First-principles data

CrMnTaS6 (space group Cm) | HSE06 (remark: doubtful: it includes the strain energy of another functional's geometry) | TaMn2S6–TaCr2S6 mixing energy (C2/m endmembers as reference): -69.68 meV/atom